First-principles data

The 24 Zn atoms in melt-quenched amorphous InGaZnO4 (quench rate 270 K/ps) (quenched sample no. 8, free of defects) was studied in r²SCAN (remark: such values missed their lab check; a learned potential made the glass), where its mean absolute C_Q(⁶⁷Zn) (all sites) equals 26.3 MHz, its average absolute ⁶⁷Zn NQCC (C_Q) across the 19 sites bonded to 4 O atoms equals 26.4 MHz and its average absolute ⁶⁷Zn NQCC (C_Q) across the 4 sites bonded to 5 O atoms equals 20.7 MHz.